{"formula": "Cu8Ni4Y", "sg": "C2/m, No. 12", "case": "neutral vacancy on the Cu sublattice (10-fold site), 26-atom simulation cell, with respect to the elemental phases", "xc": "PET-OMat-S (machine-learned potential)", "formation energy [eV]": 1.3}
{"formula": "Al4Ta2Zr", "sg": "I4/mmm, No. 139", "case": "neutral vacancy on the Ta sublattice, 28-atom simulation cell, with respect to the elemental phases", "xc": "MACE-MPA-0 (machine-learned potential)", "formation energy [eV]": 1.9}
{"formula": "AlPd3", "sg": "P4/mbm, No. 127", "case": "neutral H interstitial, supercell of 32 atoms, under aluminum-rich conditions", "xc": "DFT (LDA)", "formation energy [eV]": -0.6}
{"formula": "Cd5HgS4Se2", "sg": "P3m1", "case": "neutral S vacancy (site 4 of 4), 36-atom cell, from the pure elements", "xc": "r²SCAN+D4", "formation energy [eV]": 3.2}
{"formula": "Ca2AgIn5", "sg": "I4/mmm", "case": "neutral Ca vacancy, 32-atom cell, from the pure elements", "xc": "DFT-PBEsol", "formation energy [eV]": 1.9}
{"formula": "Sc5Al3N8", "sg": "P4mm", "case": "neutral Sc vacancy (site 3 of 4), 32-atom cell, from the pure elements", "xc": "DFT-r2SCAN", "formation energy [eV]": 9.8}
{"formula": "Sn3Y2La3", "sg": "P63/mcm, No. 193", "case": "neutral vacancy on the Y sublattice, 32-atom simulation cell, with respect to the elemental phases", "xc": "DFT-PBEsol", "formation energy [eV]": 2.0}
{"formula": "Zn6Ni", "sg": "Cmcm, No. 63", "case": "neutral vacancy on the Zn sublattice (next to 2 Ni and 9 Zn), supercell of 28 atoms, under nickel-rich conditions", "xc": "DFT-r2SCAN", "formation energy [eV]": 0.8}